First-principles data

* Ba2CuO2F (space group R-3m), Ni atom occupying a Cu lattice site, sublattice concentration 1/7: BEEF-vdW theoretical energy of the lowest unoccupied state relative to the highest occupied state 0.000 eV
* Ge2SbS3 (space group P-1), Te substituting for Sb, 1 in 6: rVV10 substitution energy E_sub 0.55 eV
* NiAgBi2(11-20) surface (space group P-3m1), 12.9 Å thick layer: OFR2 theoretical electronic band gap 0.00 eV
* Sr3Pt4Ge2(001) surface (space group C2/m), 8.5 Å thick layer: HSE06 hybrid DFT mean density of states in a window of roughly ±0.2 eV centred on E_F 0.397 states/eV per atom